Calculated properties

BaZnO2 in Cmcm, -1.5% biaxial strain in the (001) plane, other dimensions held by r2SCAN meta-GGA => strain energy 6.468 meV atom⁻¹, average in-plane stress (tensile positive) -4.395 GPa
AlYLaZn in F-43m by HISS (remark: without LO-TO splitting) => highest-frequency Γ mode without LO–TO splitting 226 cm-1
AlGa2 in C2/m by HISS+SOC => V/N 17.1 Å3/atom
ZnCdN12 in P1 by DFT (PBEsol) => ε(0) 5.8